Computed values

* CsK(OH)2·6H2O (Amm2): r2SCAN+rVV10 volume 8.9 A^3/atom